DFT results

When FeSi-type RuSi (P213) (+1% uniaxial strain along [110]) is calculated with SOGGA11, the volume is 13.6 Å³ per atom.
We ran DFT (LDA) on NiSnP (F-43m) (remark: without LO-TO splitting) and found that its maximum zone-center phonon frequency (no LO-TO splitting) is 197 cm-1.
We ran MS-PBEl on Ni6Cu2C (Fm-3m) (on the lattice of Ni6Zn2C) and found that its calculated bandgap energy is 0.00 eV.
When 3R graphite (C) (at a pressure of 4.5 GPa) is calculated with optB88-vdW, the lowest zone-centre optic mode frequency (negative when imaginary) is 849.7 cm-1.
When ordered Ga0.2In0.8P0.4As0.6 (I-4m2, no. 119) is calculated with DFT-PBEsol (remark: without LO-TO splitting), the maximum zone-center phonon frequency (no LO-TO splitting) is 319 cm-1.
We ran DFT-HSE06 on Ag2In intermetallic (Cmcm, no. 63) and found that its lowest zone-centre optic mode frequency (negative when imaginary) is 60.09 cm-1.
When LiNaHgF6 (lithium sodium mercury fluoride) (P312, no. 149) is calculated with DFT-PBEsol, the lowest zone-centre optic mode frequency (negative when imaginary) is -167.6 cm-1.
We ran DFT-HSE06 on Ca2PtSe (calcium platinum selenide) (R-3m, no. 166) (keeping the Ba2PtSe lattice) and found that its calculated bandgap energy is 1.49 eV.
We ran PET-MAD-S 1.6 (machine-learned potential) on MgHgIrCu3 intermetallic (R3m, no. 160) and found that its volume is 14.7 Å³ per atom.
We ran DFT-r2SCAN on ordered Mn2Ga0.5Al0.5 (Cmmm, no. 65) and found that its calculated bandgap energy is 0.00 eV.
We ran DFT-r2SCAN on ordered Cs1.5K0.5AuP (Pm, no. 6) and found that its electron effective mass is 0.43 m₀.
We ran vdW-DF2 on AgNO3 (R-3c) and found that its lowest zone-centre optic mode frequency (negative when imaginary) is -49.66 cm-1.
When ordered Sn0.25Si0.25Ge0.5 (P-4m2, no. 115) (at a pressure of 1 GPa) is calculated with DFT-PBEsol (remark: doubtful: the gap is so narrow that the bands may be crossed or inverted), the calculated bandgap energy is 0.04 eV.
We ran AM05 on BeB2C2 (Pnnm, no. 58) and found that its calculated bandgap energy is 1.21 eV.
We ran DFT (LDA) on Ba2AgSb (barium silver antimonide) (Fm-3m, no. 225) and found that its volume is 32.6 Å³ per atom.
We ran DFT-r2SCAN on AgMgCuS2 (silver magnesium copper sulfide) (Pccm, no. 49) (at a pressure of 1.5 GPa) and found that its crystal density is 4.473 g/cm3, its mean nearest-neighbour distance is 2.313 angstrom and its mean distance between the silver site and the 6 closest atoms is 2.734 angstrom.
We ran DFT-r2SCAN on TaV intermetallic (P4/mmm, no. 123) (3/3 SL) and found that its calculated bandgap energy is 0.00 eV.
We ran DFT-HSE06 on Sr2Co3Ge (strontium cobalt germanide) (R-3m, no. 166) (remark: doubtful: the cell isn't fully relaxed) and found that its volume is 20.7 Å³ per atom.
We ran DFT (LDA) on ordered CaSn0.5Ge0.5Te2 (P2/m, no. 10) and found that its polycrystalline transverse sound velocity is 2.340 km s⁻¹ and its Debye temperature ΘD from the average sound velocity is 249.8 K.
When BaIr intermetallic (R-3m, no. 166) (at a pressure of 8 GPa) is calculated with DFT-r2SCAN (remark: doubtful), the magnetic moment per atom is 0.00 μ_B/atom.
When CuMnSb (P4/nmm) is calculated with DFT-PBEsol, the crystal density is 8.057 g/cm3, the mean nearest-neighbour distance is 2.549 angstrom, the cell length a is 3.572 angstrom, the unit cell dimension c is 7.760 angstrom and the mean distance between the copper site and the 10 closest atoms is 2.796 angstrom.
When ErSc3In2N6 (erbium scandium indium nitride) (P3m1, no. 156) is calculated with PET-OMat-S (machine-learned potential), the elastic modulus C44 is 101.2 GPa, the ν_VRH is 0.235, the isotropic aggregate VP is 6.960 km s⁻¹, the polycrystalline transverse sound velocity is 4.098 km s⁻¹ and the Debye temperature ΘD from the average sound velocity is 583.1 K.
We ran SOGGA on Mo3B2 (molybdenum boride) (P4/mbm, no. 127) and found that its volume is 11.1 Å³ per atom.
When ScTiPt2 (P4/mmm) is calculated with DFT (LDA), the density of states within about 0.2 eV of the Fermi energy is 1.010 states/eV per atom and the Fermi velocity averaged over the Fermi surface is 3.621 10⁵ m/s.